At the DFT (PBEsol) level, trigonal PtNi3HfSi (platinum nickel hafnium silicide) (space group P3m1) shows a density of 12.07 g/cm³, a mean distance to the nearest neighbour of 2.407 Å, a lattice constant a of 4.205 Å, a lattice constant c of 10.38 Å and a mean distance from the Hf site to its first shell of neighbours of 2.622 Å.

At the DFT (PBE) level, LiAg3Cl4 (space group P-43m) (-2% biaxial strain in the (001) plane) shows a calculated smallest direct gap of 1.938 eV.

According to DFT-LDA, orthorhombic Ba2ZrTiO6 (barium zirconium titanium oxide) (space group Pmm2) (+2% biaxial strain in the (001) plane) has a volume of 13.9 Å³/atom.

According to DFT (PBE), W3Re (space group P2/m) has a volume of 15.8 Å³/atom.

According to PBE+U, tetragonal GdMn4Al8 intermetallic (space group I4/mmm) has a magnetic moment of 0.00 μB/atom.

At the DFT (r2SCAN) level, AuZr2 (space group I4/mmm) shows a density of states within about 0.2 eV of the Fermi level of 0.443 states/eV per atom and a mean Fermi velocity of 4.532 10⁵ m/s.

According to WC, Ce3In (space group Pm-3m) (+1.5% biaxial strain in the (110) plane) has a density of states within about 0.2 eV of the Fermi level of 3.301 states/eV per atom, a mean Fermi velocity of 1.208 10⁵ m/s, a spin polarisation near the Fermi level of 35.57 % and a largest spin moment on one atom of 0.613 μB.

According to DFT (r2SCAN), an isolated sheet of Sn2S3Se (remark: doubtful: it includes the strain energy of another functional's geometry) has a formation energy of -0.46 eV/atom.